DFT results

* tetragonal Cu₂ScSi₂ (I4/mmm, No. 139): PBEsol, at 300 K with vibrations V(300 K) from PBEsol including phonons 14.43 Å³ per atom
* BaHCl (P4/nmm): the Bethe-Salpeter equation (on r2SCAN's bands) BSE binding energy of the lowest singlet exciton 0.510 eV, E(first bright exciton) − E(S1) 444 meV, energy of the lowest singlet exciton relative to the lowest triplet 121.0 meV
* Hf7O10F8 (Pc): DFT-HSE06 total magnetic moment per atom 0.00 Bohr magnetons per atom
* monoclinic TiPN₃ (C2/m, No. 12): DFT-r2SCAN mean atomic volume 9.8 Å³ per atom
* trigonal Cd₂MgSb₂ (P3̄m1, No. 164): r2SCAN+rVV10 volumetric mass density 6.22 g/cm³, energy above the lowest-energy combination of other phases 22 meV atom⁻¹, energy of cohesion 2.20 eV/atom, total DOS at the Fermi energy 0.14 per eV per atom
* rhombohedral LuTlS₂ (R3̄m, No. 166): r2SCAN, averaged at 300 K average effective mass of holes 0.37 mₑ
* tetragonal SnRb₂FrF₇ (P4/mbm, No. 127): DFT-r2SCAN calculated band gap Eg 4.19 eV
* chalcopyrite ZnSiAs₂: DFT-r2SCAN volumetric mass density 4.71 g/cm³, energy above the lowest-energy combination of other phases -106 meV atom⁻¹, energy of cohesion 3.25 eV/atom; vs measured: density 4.715 g/cm³ (chalcopyrite, X-ray)
* ZrNH (P21/c): a learned potential, on a structure that the potential relaxed and DFT didn't volume of the MLFF-optimized structure without DFT optimization 12.06 Å³ per atom, E_f (MLIP energy and geometry, not DFT-relaxed) -1.070 eV/atom, MLIP energy above competing phases (MLIP-relaxed structure, no DFT relaxation) 208 meV atom⁻¹
* orthorhombic NiCs₂Sb₂ (Cmmm, No. 65): r2SCAN+rVV10 mean atomic volume 36.0 Å³ per atom
* orthorhombic ScB₂C₂ (Pmc2₁, No. 26): DFT-r2SCAN volumetric mass density 3.07 g/cm³, energy above the lowest-energy combination of other phases 101 meV atom⁻¹, energy of cohesion 6.77 eV/atom, total DOS at the Fermi energy 0.34 per eV per atom; vs measured: ScB2C2 (Pbam): density 3.35 g/cm³ (from unit cell)
* antiperovskite SnY₃C: DFT-r2SCAN calculated band gap Eg 0.00 eV